1. amorphous Ga-Zn oxide (Ga:Zn = 2:1), Ga atom (bonded to 4 O at 1.79 to 1.92 Å) (the lower in coupling of 2 such), defect-free, quenched sample 7: LAK on r2SCAN geometries (remark: such values missed their lab check; a learned potential made the glass) quadrupole coupling C_Q of ⁷¹Ga -20.5 MHz
2. non-crystalline Ga-Zn oxide of metal composition Ga:Zn = 5:1, Ga atom (bonded to 4 O at 1.83 to 1.86 Å), melt-quench model no. 3, without defects: r2SCAN with semicore states (remark: such values missed their lab check; a learned potential made the glass) quadrupole coupling C_Q of ⁷¹Ga 4.1 MHz
3. non-crystalline In-Ga oxide of metal composition In:Ga = 1:5, Ga atom (neighbours O at 1.83, 1.83, 1.86 and 1.95 Å; nearest metal Ga at 2.75 Å; 3.12 Å from the defect) at an O vacancy (charge +2; the missing O was bonded to 3 Ga; nearest metals Ga at 2.2 Å, Ga at 2.6 Å, Ga at 2.9 Å, Ga at 3.1 Å and Ga at 3.1 Å): DFT-r2SCAN (remark: such values missed their lab check; a learned potential made the glass) quadrupole coupling C_Q of ⁷¹Ga 19.6 MHz, field-gradient asymmetry η 0.34
4. a-In–Ga–Zn–O with cation ratio In:Ga:Zn = 1:4:1, Ga atom (bonded to 4 O at 1.84 to 1.90 Å), melt-quench model no. 3, without defects: LAK on r2SCAN geometries (remark: such values missed their lab check; a learned potential made the glass) quadrupole coupling C_Q of ⁷¹Ga 16.0 MHz
5. Ga2O3 in the amorphous state, Ga atom (bonded to 4 O; 3.42 Å from the defect) at interstitial H (charge +1; as a hydroxyl; nearest metals Ga at 2.5 Å, Ga at 2.5 Å, Ga at 2.6 Å, Ga at 2.8 Å and Ga at 2.8 Å): DFT-r2SCAN (remark: such values missed their lab check; a learned potential made the glass) quadrupole coupling C_Q of ⁷¹Ga -12.7 MHz, field-gradient asymmetry η 0.74